Calculated properties

compound; system; functional; remark; calculated thin-slab band gap including surface states after the reaction and removal of any gaseous product [eV]; highest occupied level of the slab relative to the vacuum level after the reaction and removal of any gaseous product [eV]; energy of the slab's lowest unoccupied state relative to the vacuum level after reaction and removal of any gas-phase product [eV]
OH-functionalized amorphous SiO2 (4.1 groups/nm²); "reaction O-H* + O-Nb(NtBu)(NEt2)2* → (O)2Nb(NtBu)(NEt2)* + HNEt2 (later ligand exchange; following O-H* + Nb(NtBu)(NEt2)3 → O-Nb(NtBu)(NEt2)2* + HNEt2; the grafted Nb is bonded to one O of the surface), 1.45 nm² cell"; HSE06-D3(BJ)//r2SCAN+rVV10; "may be largely strain; one patch of a glass that a learned potential made"; 5.14; -6.58; -1.44